First-principles data

Compound, Symmetry, Functional, Result
Au3Tl2Bi, No. 187, DFT (PBE), net moment 0.00 μB/atom
LaMgNiAgIn2, No. 63, r2SCAN meta-GGA, density 6.98 g/cm³; energy above competing phases 117 meV/atom; cohesive energy 3.30 eV/atom; states at Fermi level 0.67 per eV per atom